Simulation summary

r2SCAN meta-GGA gives an O vacancy decorated with 2 H atoms in the interfacial region of SiO2 on GaN(1-100) (at a depth of 0.7 Å in amorphous SiO2 from interface 1) (remark: one site in one model; includes a wider rearrangement of the stack; not checked against measurements) a binding energy (positive if bound) relative to 2 separate atoms of interstitial H 4.6 Å into the amorphous SiO2 (Fermi level at the VBM of GaN) of -0.57 eV and a binding energy (positive if bound) relative to 2 separate atoms of interstitial H 4.6 Å into the amorphous SiO2 (Fermi level at mid-gap of GaN) of 0.10 eV.